Simulation summary

When Na3Y3Se5S in Cm is calculated with DFT-PBEsol, the vL (polycrystal) is 4.261 km/s, the speed of sound (shear waves, polycrystal) is 2.509 km/s and the elastic-constant Debye temperature TD is 285.3 K. When the (010) surface plane of ordered NiGe0.5Si0.5 in P21/m (5.1 Å film) is calculated with DFT-PBE, the mean density of states in a window of roughly ±0.2 eV centred on EF is 0.504 states/eV per atom. When a slab model of the (010) surface of PtNiSi2 (about 12 Å thick (on the ordered crystal's own axes), with Co for the outermost Pt) is calculated with DFT-PBE, the electron work function is 4.62 eV. When the (010) surface plane of CdV2O6 in C2/m (3.6 Å film) is calculated with hybrid DFT (HSE06), the valence band maximum below the vacuum level is 8.37 eV.